## RbAuTe in P63/mmc, Sb substituting for Te, 1 in 8
DFT (r2SCAN) results
substitutional energy: 0.88 eV

## BaWN3 in P1, O substituting for N (site 5 of 6), 1 in 18
r2SCAN+rVV10 results
substitutional energy: -3.34 eV

## TaPd in P4/nmm, Mn substituting for Ta, 1 in 16
PET-OMat-S (machine-learned potential) results
substitutional energy: 1.00 eV

## Sr₂PdZnAl₆ in R3̄, Pb atom occupying an Al lattice site (Pb(Al)), 1 in 24
r2SCAN+SOC results
remark: doubtful: it includes the strain energy of another functional's geometry
substitutional energy: 0.92 eV

## Ru₉Zn₇Sb₈ in Fm3̄m, In atom occupying a Zn lattice site (In(Zn)) (8-fold site), 1 in 7
rev-vdW-DF2 results
remark: doubtful: it includes the strain energy of another functional's geometry
substitutional energy: 0.95 eV

## Sc₅Ga₃ in C2/m, Hf atom occupying a Sc lattice site (Hf(Sc)) (site 3 of 4), 1 in 20
DFT (r2SCAN) results
substitutional energy: 0.31 eV

## orthorhombic ZnSiN2 in Pna21, S substituting for N (site 2 of 2), 1 in 16
PET-MAD-S 1.6 (machine-learned potential) results
substitutional energy: 1.76 eV

## Cd₆S₄SeTe in P1, Ga atom occupying a Cd lattice site (Ga(Cd)) (next to 3 S and 1 Se), 1 in 24
DFT (r2SCAN) results
substitutional energy: 1.06 eV

## NbPd₉Ag₂ in P4/mmm, Cd atom occupying an Ag lattice site (Cd(Ag)), 1 in 4
PET-OMAD-S (machine-learned potential) results
substitutional energy: -1.01 eV

## LaSc₂Ga₂ in I4/mmm, Nb atom occupying a Sc lattice site (Nb(Sc)), 1 in 10
optB88-vdW results
remark: doubtful: it includes the strain energy of another functional's geometry
substitutional energy: 0.75 eV

## ZrTi₄Co in P4/mmm, Ta atom occupying a Zr lattice site (Ta(Zr)), 1 in 4
DFT (r2SCAN) results
remark: doubtful
substitutional energy: 0.27 eV

## AgNCO in P2₁/m, As atom occupying an O lattice site (As(O)), 1 in 8
optB86b-vdW results
remark: doubtful: it includes the strain energy of another functional's geometry
substitutional energy: 1.91 eV